DFT results

According to PBEsol, In₂NP (P3m1) has a ΔHf of 0.1 eV per atom.
According to PBEsol, LaNiAg (P-62m) (remark: doubtful: it includes the strain energy of another functional's geometry) has a ΔHf of -0.2 eV per atom.